r2SCAN predicts that Ge3Sb2SeS2Te3 in Cm, #8 (remark: doubtful: the cell and its end members may not have kept one structure) has an enthalpy of mixing ΔH_mix from the Cm end members Ge3Sb2Se3Te3 and Ge3Sb2S3Te3 of -1.221 meV atom⁻¹.